Compound, Space group, System, Theory, Remark, Result
MnFe₄Pt₄Ni, P4mm, -, r2SCAN+rVV10, not the ground state, DOS within ~0.4 eV of EF 0.601 states/eV per atom; spin polarization ratio near the Fermi energy -51.24 %; highest spin magnetic moment among all atomic sites 3.852 μ_B
Hf2TiVMo8, P-4m2, -, LDA, doubtful: it includes the strain energy of another functional's geometry, mixing energy relative to TiV₃Mo₈ and Hf₃TiMo₈ in the P4̄m2 structure -0.999 meV atom⁻¹
YRh2As2, P4/nmm, -, PBEsol+DMFT, -, largest local d moment surviving at long times in the paramagnet 0.112 μ_B; max. d-shell μ_inst 1.205 μ_B; quasiparticle mass renormalization 1.081
In2B25P27, R3m, far pair, PBEsol, -, E(pair) − E(isolated defects) -0.930 eV
Zn₆S₃Se₂Te, P3m1, "neutral V_S defect (site 2 of 3), 36-atom supercell, referenced to the pure elements", r2SCAN, -, formation energy 4.08 eV
Ag₂In₂STe₃, C2, "As_S defect, sublattice concentration 1/4", r2SCAN, -, substitutional energy 1.46 eV
Sn2Se3, R-3c, -, r2SCAN, -, formation enthalpy -0.31 eV atom⁻¹
CrMnRu₂, C2/m, -, PBEsol, -, DOS within ~0.4 eV of EF 1.157 states/eV per atom; spin polarization ratio near the Fermi energy 60.80 %; highest spin magnetic moment among all atomic sites 2.991 μ_B
NiAuZn₃(010) surface, P2₁/m, 7.3 Å thick film, HISS+SOC, doubtful: it includes the strain energy of another functional's geometry, surface energy per unit area 1.38 J/m2
Sr2Ag3ZnAl4, C222, -, r2SCAN+SOC, -, DOS within ~0.4 eV of EF 0.434 states/eV per atom
Sr₂Pt₃AgSb₄, C222, -, PBEsol, -, DOS within ~0.4 eV of EF 0.366 states/eV per atom
NaCaP(110) surface, F4̄3m, 4.7 Å thick film, TASK, -, ionization potential 3.40 eV